InTe, neutral tellurium-site vacancy (V_{Te}) in a sheet, 36-atom supercell | SCAN | VBM depth below vacuum 5.31 eV